DFT results

r2SCAN with HSE06's shift run on amorphous Si54Sr25Ca21 oxynitride with 11% N (remark: a learned potential made the glass) finished: computed Tauc gap = 5.61 eV, refractive index at 633 nm = 1.689
r2SCAN with HSE06's shift run on amorphous silicon boron magnesium oxynitride (B/(Si+B+Mg) = 0.27, Mg/(Si+B+Mg) = 0.25, N/(N+O) = 0.2) (remark: a learned potential made the glass) finished: computed Tauc gap = 6.07 eV, refractive index at 633 nm = 1.609
r2SCAN with HSE06's shift run on amorphous Si oxynitride with 51% N (remark: a learned potential made the glass) finished: computed Tauc gap = 4.71 eV, refractive index at 633 nm = 1.785
r2SCAN with HSE06's shift run on amorphous Sb49S27Se24 (remark: a learned potential made the glass; this method failed a lab check: Tauc gap, between like materials) finished: computed Tauc gap = 1.16 eV
r2SCAN with HSE06's shift run on amorphous Zn50Ge30W20 oxide (remark: a learned potential made the glass) finished: computed Tauc gap = 4.14 eV, refractive index at 633 nm = 1.898
r2SCAN with HSE06's shift run on a-Zn0.45Ge0.3W0.2In0.05O1.72 (remark: a learned potential made the glass) finished: computed Tauc gap = 4.09 eV, refractive index at 633 nm = 1.908
r2SCAN with HSE06's shift run on a-S0.73As0.17Ag0.1 (remark: a learned potential made the glass; this method failed a lab check: Tauc gap, between like materials) finished: computed Tauc gap = 1.57 eV
r2SCAN with HSE06's shift run on a-Si0.78Sr0.12Al0.1O1.83 (remark: a learned potential made the glass) finished: computed Tauc gap = 6.83 eV, refractive index at 633 nm = 1.523